1. monoclinic HfO2 [P21/c], Cd on Hf's site, net spin 2 μB at charge +2 and 1 μB at charge +1: DFT-r2SCAN (remark: the same atoms are lower as another defect; one charge would lose its carrier to a band; depends on the cell's size; such values missed their lab check) relaxation energy in charge state +2, from the equilibrium geometry of charge state +1 0.31 eV, Huang–Rhys S of the final charge state +2 after a vertical transition at the geometry of charge state +1 4.6, effective phonon energy ħΩ in charge state +2, along the +2/+1 configuration coordinate 24 meV, relaxation energy in charge state +1, from the equilibrium geometry of charge state +2 0.33 eV, Huang–Rhys S of the final charge state +1 after a vertical transition at the geometry of charge state +2 4.9, effective phonon energy ħΩ in charge state +1, along the +2/+1 configuration coordinate 29 meV